First-principles data

With band alignment (HSE06, as a correction to r2SCAN+rVV10), we obtain for an YTiSbO6(2-1-12) slab in P312, #149 (against: Si) (remark: about 0.7 eV more on a face of like energy) a barrier for electrons from silicon by HSE06 at the most stable face of 0.47 eV and a limiting barrier from silicon by HSE06 of 0.47 eV.
Calculations on a rock-salt aluminum nitride(100) slab (against: Si) with band alignment (HSE06, as a correction to r2SCAN+rVV10) yield a barrier for electrons from silicon by HSE06 at the most stable face of 5.26 eV, a barrier for holes from silicon by HSE06 at the most stable face of -0.24 eV and a limiting barrier from silicon by HSE06 of -0.24 eV.
With band alignment (HSE06, as a correction to r2SCAN+rVV10), we obtain for a NaBaBi(BO3)2(001) slab in P-1, #2 (against: Si) a barrier for electrons from silicon by HSE06 at the most stable face of 3.88 eV, a barrier for holes from silicon by HSE06 at the most stable face of -0.24 eV and a limiting barrier from silicon by HSE06 of -0.24 eV.